DFT results

1. C14 V2Zr: hybrid DFT (HSE06) (remark: doubtful: it relaxed to a cell whose proportions differ from the given one's by over 8%) density of electronic states g(E) within roughly 0.4 eV on either side of the Fermi level 0.914 states/eV per atom
2. RbSTl (R3m), neutral hydrogen in an interstitial position (H_i), pure-element reservoirs, 36-atom supercell: AM05 (remark: doubtful: it includes the strain energy of another functional's geometry) defect formation enthalpy ΔHf 1.3 eV
3. I12KRb3Sn2 (P1): MACE-MPA-0 (machine-learned potential) cell volume per atom 46 Å³/atom
4. CrBr2 (P42/mnm), (001) surface, 9.4 Å film: PBEsol+U conduction band minimum below the vacuum level 5.1 eV
5. AuBaSiZn2 (I4mm): hybrid DFT (HSE06) density of electronic states g(E) within roughly 0.4 eV on either side of the Fermi level 0.315 states/eV per atom
6. IK5O2Pd (P4/mmm), neutral oxygen vacancy defect (Vac_O), pure-element reservoirs, 36-atom supercell: r²SCAN+D3(BJ) defect formation enthalpy ΔHf 4.5 eV
7. BeS3Se3Zn5 (Cm): DFT (r2SCAN) lattice parameter a 16.78 Å, length of lattice vector b 3.845 Å, c 7.701 Å
8. Sr3MgP (Pm-3m), As substituting for P, 1 in 8: DFT-PBEsol density of electronic states g(E) within roughly 0.4 eV on either side of the Fermi level 0.907 states/eV per atom
9. AlCu2Hf (P63/mmc): BEEF-vdW density of electronic states g(E) within roughly 0.2 eV on either side of the Fermi level 0.336 states/eV per atom
10. Ca2LiNaSn2Tl2 (P-4m2): r²SCAN+D3(BJ)-ATM cell volume per atom 26 Å³/atom
11. IrMg2Zn2 (C2/c), gold substituting for zinc (Au_Zn), substituted fraction x = 1/12: HSEsol density of electronic states g(E) within roughly 0.4 eV on either side of the Fermi level 0.271 states/eV per atom
12. CoCrPt2 (P4/mmm), neutral cobalt vacancy defect (Vac_Co), periodic cell with 32 atoms: PBEsol+DMFT largest long-lived d-shell local moment in the paramagnetic state 2.978 Bohr magnetons, largest instantaneous d-shell moment m_inst 3.381 Bohr magnetons